compound & symmetry & system & method & result \\
\hline
Lu2Hf2O7 & C2/m & interstitial Li & the study of a defect (r2SCAN, against HSE06's band edges, with one trapped carrier's self-interaction removed) & defect's formation energy in mid-gap, under the growth that favours it -1.28 eV; mid-gap cost of interstitial Li from its element -1.76 eV \\
Ti3Sn7O20 & Cmmm & - & r2SCAN & formation energy -2.28 eV per atom \\
HfZnAl & Imma & - & r2SCAN & shear modulus 93 GPa; Young's modulus 223 GPa \\
Lu$_{2}$Be$_{2}$GeO$_{7}$ & P$\bar{4}$2$_{1}$m & - & r2SCAN & density 7.26 g/cm³; energy above competing phases 13 meV/atom; cohesive energy 6.42 eV/atom \\
Cu2HgGeTe2S2 & C2 & - & r2SCAN+rVV10 & shear modulus 25 GPa; Young's modulus 66 GPa \\
LiGe$_{3}$P$_{3}$ & Pbam & - & r2SCAN & shear modulus 24 GPa; Young's modulus 60 GPa \\
Ag$_{2}$CdSnTe$_{3}$S & P1 & - & HSE06 & calculated band gap 0.92 eV \\
Ca$_{2}$CoTeO$_{6}$ & P2$_{1}$/c & - & r2SCAN+U & energy of a vacancy of O in a face 3.13 eV \\
Y$_{6}$N$_{5}$ & C2/m & - & r2SCAN & formation energy -1.77 eV per atom \\
La$_{15}$Cu$_{16}$SnO$_{48}$ & P1 & - & r2SCAN+U & shear modulus 76 GPa; Young's modulus 198 GPa \\
chalcopyrite GaAlP$_{2}$ & - & - & DD-r2SCANH with spin-orbit coupling & excess of the least direct gap over the band gap by DD-r2SCANH 0.00 eV \\
Ti$_{2}$In$_{3}$ & P4/m & - & PBEsol & bulk modulus 98 GPa \\